Crystal & Symmetry & Case & Functional & Result \\
\hline
AgBiPdF6 & P42nm & - & HSE06 & high-frequency dielectric constant 2.90; optical index n 1.70; birefringence δ 0.052; reflectivity below the band gap 0.068; electronic polarizability 13.7 Å³ per formula unit \\
beta-BaV$_2$P$_4$O$_{14}$ & - & at 300 K & r2SCAN+U & phonon frequency below which 50% of the heat is carried for a grain size of 100 nm 97 cm-1; phonon frequency below which 90% of the heat is carried for a grain size of 100 nm 314 cm-1 \\
SrCa2SnSe4 & P2/m & at 300 K & r2SCAN+rVV10 & median mean free path of heat carriers 12 nm; median group velocity of heat-carrying phonons 2.1 km s⁻¹; median lifetime of heat-carrying phonons 5.0 ps \\
Au$_3$Rb$_3$Sb$_2$ & R$\bar{3}$m & - & r2SCAN+rVV10 & one-dimensional rms displacement of Rb atoms at 298 K 0.178 Å; one-dimensional rms displacement of Au atoms at 298 K 0.191 Å; one-dimensional rms displacement of Sb atoms at 298 K 0.147 Å \\
Mg2Mo3O8 & P63mc & - & r2SCAN & thermal-expansion term (dE_g/dT)_TE at room temperature -0.01 meV/K; lattice expansion contribution to the zero-point renormalization of the band gap -4 meV; thermal expansion contribution to the band gap renormalization at room temperature (including zero-point expansion) -5 meV \\
CrSiTe$_3$ & R$\bar{3}$ & at 300 K & r2SCAN+rVV10 & median speed of the phonons responsible for heat conduction along the hardest heat-flow direction 0.99 km s⁻¹; τ$_{median}$ of heat carriers along the axis of smallest κ 62 ps \\
TiGd$_2$O$_5$ & P2$_1$/c & - & r2SCAN and HSE06 & highest polar LO phonon frequency 856 cm-1 \\
Ba$_3$P$_6$O$_6$N$_8$ & P$\bar{3}$ & p-type carriers & HSE06+SOC & thermopower S with 1e+18 carriers/cm³ at room temperature 599 μV/K; thermopower S with 1e+19 carriers/cm³ at room temperature 401 μV/K; thermopower S with 1e+20 carriers/cm³ at room temperature 203 μV/K; thermopower S with 1e+21 carriers/cm³ at room temperature 40 μV/K \\